Calculated properties

1. the aqueous oxidation of the Ge-Si bond of Ge(OH)3-SiH3 (a cluster model of SiGe) by peracetic acid, 3 further explicit waters, etchant at 1 mol/L, multistep oxidation: PBE0-D3(BJ)/SMD//B3LYP-D4 (remark: this method missed its lab check; in ωB97M-V/SMD it lies below a neighboring minimum, so is no barrier from that side) free energy at 25 °C of the third activated complex (cleavage of the Ge-Si bond) with the separated reactants taken as zero 69.8 kJ mol⁻¹
2. bare W(110), surface W atom (bonded to 10 W, and to C of the adsorbate; 0.1 Å above the adsorbate-free surface's top heavy atom) beside intact adsorbed pyridine, coverage 0.88 per nm²: PBEsol ΔSCF on r2SCAN+rVV10 geometries (remark: its lab check passed, but had no case like this) BE(W 4f7/2) relative to the Fermi edge with single-line experimental calibration 31.31 eV, E_B(W 4f7/2) − E_B(substrate W 4f7/2) -0.08 eV
3. gas-phase dissociative electron attachment e⁻ + MgEt(NH2) → MgEt⁻ + NH2: CCSD(T)//ωB97X-D3(BJ) (remark: not checked against measurements) thermochemical onset at 0 K 2.69 eV
4. dissociation of SiCl2OCH(CH2N(CH3)2)(CH3)* into dmap* and SiCl2* on the Si-terminated NiSi2(111) surface, dmap: 1-dimethylamino-2-propoxide: optB88-vdW//rev-vdW-DF2 (remark: not checked against measurements) reaction energy with each species adsorbed separately 0.29 eV
5. one aluminum atom on free-standing graphene with a six-atom hole (one ring) whose 6 rim atoms each carry one fluorine atom: r2SCAN+rVV10 (remark: not checked against measurements; a trap on the path costs more to leave) cross-layer diffusion barrier starting at the landing site 0.37 eV
6. surface reaction Hacac(ads) → acac(ads) + H(ads) on Mo(321), Hacac: acetylacetone (enol), acac: acetylacetonate: optB88-vdW//rev-vdW-DF2 (remark: the same calculation in rev-vdW-DF2 missed its lab check) forward activation barrier from the adsorbed reactant 0.55 eV, E_TS − E(gas-phase reactant) -2.37 eV
7. isolated neutral Zn–As atom pair, CM-frame energies, classical scattering off the repulsive wall of the lowest electronic state found: scalar-relativistic MP2 (remark: not checked against measurements) momentum-transfer cross section at 100 eV 3.65 Å², momentum-transfer cross section at 300 eV 2.33 Å²
8. a-HfO2 (6.7 OH/nm²), reaction [C6H13S]* + HfCp(NMe2)3 → NMe2* + [C6H13S]Hf(C5H5)(NMe2)2 (HfCp(NMe2)3 = (cyclopentadienyl)tris(dimethylamido)hafnium) at a full inhibitor layer of hexanethiol (bound by HexSH + OH* → C6H13S* + H2O; 4.2 per nm²), cell footprint 1.19 nm², gas pressure set to 10 Pa: transition-state theory on rev-vdW-DF2//r2SCAN+rVV10 (remark: not checked against measurements; a higher saddle may lie on the way; from a constrained structure, not a true saddle; in the adsorbed product the ligand only bridges to the surface; one patch of a glass that a learned potential made; other bonds change too; with estimated vibrations) log10 of the backward rate constant (s⁻¹) at 250 °C 11.7
9. the gas-phase reaction TiCl3 → TiCl2 + Cl: a collision-limit estimate on ωB97M-V//PBE0-D3(BJ) with Lindemann falloff (remark: not checked against measurements) log10 of the upper-bound rate coefficient in s⁻¹ (300 °C, 100 Pa N2 buffer gas) -24.8
10. CH3NH2* on Al/Ni-terminated NiAl(110): detailed balance with unit sticking on RPBE//rev-vdW-DF2 (remark: the same calculation in rev-vdW-DF2 missed its lab check on binding energies) desorption rate constant at 200 °C, log10(k/s⁻¹) 11.9, desorption rate constant at 300 °C, log10(k/s⁻¹) 12.6, desorption rate constant at 400 °C, log10(k/s⁻¹) 13.1
11. melt-quenched amorphous InGaZnO4 (quench rate 270 K/ps), O atom (bonded to 1 In, 1 Ga and 1 Zn at 1.86 to 2.08 Å), quenched, defect-free, sample ID 7: HSE06 on r2SCAN geometries (remark: such values missed their lab check; a learned potential made the glass) ¹⁷O QCC (C_Q) 5.38 MHz
12. fragmentation of gaseous MgBr(OH) into MgBr and OH⁻ upon electron capture: CCSD(T)//ωB97X-D3(BJ) (remark: not checked against measurements) thermochemical onset at 0 K 2.92 eV
13. amorphous In-Ga oxide (In:Ga = 1:1), In atom (bonded to 5 O at 2.09 to 2.26 Å), defect-free, quenched sample 3: LAK on r2SCAN geometries (remark: such values missed their lab check, which had only other elements; a learned potential made the glass; the sign means little, as η is near 1) ¹¹⁵In NMR quadrupolar coupling parameter C_Q 206 MHz
14. isolated neutral H–Cs atom pair, lowest electronic state found, unrestricted calculation: scalar-relativistic PBE0 (remark: unlike r2SCAN's) number of spin-up minus spin-down electrons with the atoms 0.2 Å apart 0.00, number of spin-up minus spin-down electrons with the atoms 0.3 Å apart 0.00, number of spin-up minus spin-down electrons with the atoms 0.9 Å apart 0.00
15. alpha-Al2O3 (R-3c), point defect Mg_Al: HSE06 hybrid DFT (remark: a lower state may be missing; a further charge may be stable; not checked against measurements) lowest thermodynamically stable charge state -1 e
16. isolated neutral Mo–Cd atom pair, most stable electronic state found, E = 0 for the dissociated atoms: scalar-relativistic CCSD(T) (remark: not checked against measurements) E_int at R = 2.6 Å -0.028 eV, E_int at R = 2.8 Å -0.232 eV
17. Sb-substituted InGaZnO4 (R3m, 25% of the Ga sublattice, 3.1×10²¹ cm⁻³), layered Ga/Zn ordering, periodically repeated neutral impurities, r2SCAN lattice of the pure host crystal, spin-orbit coupling not included: LAK on r2SCAN geometries (remark: not checked against measurements) calculated mean energy of the Sb s level in the gap (above the valence band edge) 1.67 eV, calculated bottom of the Sb s level in the gap (above the valence band edge) 1.03 eV, calculated top of the Sb s level in the gap (above the valence band edge) 1.93 eV, filling of the Sb s level in the gap 100 %, share on Sb of the Sb s level in the gap 32 %
18. bare Pt(111) surface, MoO2Cl2 adsorbed on a full inhibitor layer of trimethoxy(propyl)silane (bound by Si(nPr)(OMe)3 → SiC6H15O3* + ½ H2; 1.8 per nm²), less one molecule per cell,, lateral cell area: 1.67 nm²: r2SCAN+rVV10 minimum Cl(molecule)–Pt(surface) distance 2.36 Å, minimum Mo(molecule)–Pt(surface) distance 2.47 Å, Δz of the precursor's Mo from the undisturbed layer's top heavy atom, positive above it -3.1 Å, net charge of the adsorbed molecule by Bader charge analysis -0.42 e
19. PH3 adsorbate on Ir(111): r2SCAN+rVV10//rev-vdW-DF2 (remark: the same calculation in rev-vdW-DF2 missed its lab check on binding energies; some starts fell apart, so it may be short-lived) harmonic-oscillator adsorption free energy at 10 Pa, 200 °C -1.02 eV, harmonic-oscillator adsorption free energy at 10 Pa, 300 °C -0.80 eV, harmonic-oscillator adsorption free energy at 10 Pa, 400 °C -0.57 eV
20. H-free amorphous silicon oxycarbide with 9 at.% C (Si42C10O64 model), reaction Si-C + HF → Si-F + H-C of one molecule with one Si-C bond, at one 1.97 Å bond picked for a low transition state, with the attacked Si bonded to 2 O and 2 C, and the leaving C to 4 Si at angles of 84°, 104° and 129° to the bond, at the transition state: r2SCAN+rVV10 (remark: the glass is a bond-switching model) partial-Hessian imaginary frequency (remaining host atoms fixed) 602 cm⁻¹, interatomic distance from the attacked Si center to the leaving-group C 2.33 Å, distance between the attacked Si and the F of the molecule 1.99 Å, distance d(F–H) between the molecule's F and the H being transferred 1.11 Å, distance of the transferred hydrogen atom from the leaving carbon atom 1.44 Å
21. (101) surface of α-cristobalite SiO2 with 4.9 Q³ silanols/nm², band of the bend of CH bonded to two C and Hf (the 4th highest in wavenumber of 5 such; 6 modes per cell) at the reacting site after the step O-H* + Hf(MeCp)2Me(OMe) → O-Hf(MeCp)2(OMe)* + CH4, lateral cell size 1.6 nm²: r2SCAN+rVV10 (remark: such values missed their lab check in r2SCAN+rVV10; the product may have lower forms) intensity-weighted band center in the harmonic approximation 853 cm⁻¹, ν̃_harm with H replaced by ²H 667 cm⁻¹
22. gas-phase dissociative electron attachment e⁻ + PH2Ph → PH2⁻ + Ph: r2SCAN-D4//ωB97X-D3(BJ) (remark: not checked against measurements) thermochemical onset at 0 K 2.07 eV
23. tungstenite (WS2) (P63/mmc), point defect Si_W, at the chemical-potential limit giving the lowest formation energy, Δμ(Si) = -0.17 eV, Δμ(W) = -0.66 eV (elemental references): r2SCAN+rVV10 with HSE06 band edges (remark: not checked against measurements) ΔE_f(q = 0) with the Fermi energy at the VBM 3.74 eV, ΔE_f(q = -1) with the Fermi energy at the VBM 4.24 eV, ΔE_f(q = -2) with the Fermi energy at the VBM 5.11 eV, formation energy for E_F in the middle of the band gap 3.45 eV
24. aqueous cleavage of the Si-O bond of Si(OH)2-O in the ring Si(OH)2O(SiH2O) (a cluster model of strained SiO2) by HF with H3O⁺, associative route in 1 M pre-associated etchant with 3 extra explicit solvent waters: PBE0-D3(BJ)/SMD//B3LYP-D4 (remark: this method missed its lab check) Gibbs free energy of activation ΔG‡ at 25 °C for the greatest climb from the reactants or any previously reached minimum 36.1 kJ mol⁻¹, lg(k/s⁻¹) per bond from Eyring theory at 25 °C and c(preassociated etchant) = 1 mol/L 6.5
25. reaction Pt(cyclo[CCHCHCHCH])* → Pt* + cyclo[CCHCHCHCH]* on Si-terminated PtSi(011) (axes b < a < c): optB88-vdW//rev-vdW-DF2 (remark: the same calculation in rev-vdW-DF2 missed its lab check; the saddle has no imaginary mode on a rigid slab) forward activation barrier from the adsorbed reactant 0.76 eV
26. (32-51) twin in hexagonal close-packed hafnium: r2SCAN meta-GGA (remark: not checked against measurements) ideal work of separation 3.19 J/m²
27. gaseous BCl(NMe2), name: chloro(dimethylamido)boron: ωB97M-V//ωB97X-D3(BJ) B 2p character of the added electron's orbital in the geometry-optimised anion 40 %, B 2s character of the added electron's orbital in the geometry-optimised anion 37 %, Cl 3p character of the added electron's orbital in the geometry-optimised anion 9 %, share of the attached electron's orbital in the relaxed anion not accounted for by the isolated atoms' occupied shells 8 %, r.m.s. radius of the attached electron's orbital in the geometry-optimised anion 1.8 Å
28. isolated Pt atom on substrate-free 1H-MoSe2 single layer with two side-by-side through-thickness Se divacancies: RPBE on r2SCAN+rVV10 geometries (remark: the same calculation in r2SCAN+rVV10 missed its lab check) binding strength at the deepest site, measured from the isolated atom (positive if bound) 4.34 eV, energy of the transition state for crossing the sheet, with the free atom as zero -4.06 eV, energy at the most stable site relative to an adatom on the pristine sheet -2.30 eV, energy change from an adatom on the pristine sheet to the transition state for crossing the sheet -2.02 eV
29. ZnSe, point defect Ni_Zn, N↑ − N↓ equivalent to 2 μB at q = 0 and 1 μB at q = -1: HISS (remark: this method missed its lab check) (-/0) level relative to the valence band maximum 1.97 eV, (-/0) level's depth below the conduction band minimum 0.89 eV; vs experiment: ZnSe (F-43m): defect level above the valence band = 1.85 eV (for Ni, acceptor (-/0), substitutional on cation site), defect level above the valence band = 1.85 eV (for Ni, single acceptor (0/-))
30. IF5 on unpassivated, bare Cu(111), adsorbed as the whole molecule, 1.14 per square nanometre: rev-vdW-DF2 (remark: partly dissociated, with a bond stretched by over 18%) shortest adsorbate–surface I–Cu distance 2.49 Å
31. interstitial H in amorphous Ga-Zn oxide (Ga:Zn = 5:1), charge -1, as a hydroxyl whose O is bonded to Ga at 2.01 Å, Ga at 2.11 Å, Zn at 2.19 Å, with the next O 2.42 Å from H: r2SCAN meta-GGA (remark: a learned potential made the glass; this method's wavenumbers just missed their lab check) harmonic O–H stretch wavenumber 3728 cm⁻¹, O–H bond distance 0.967 Å, net charge on H by Bader partitioning 0.58 e
32. gas-phase dissociative electron attachment e⁻ + Mo(EtCp)(NO) → Mo(EtCp)⁻ + NO: PBE0-D3(BJ)//ωB97X-D3(BJ) (remark: not checked against measurements; a ground state's spin is unsure) thermochemical onset at 0 K 2.64 eV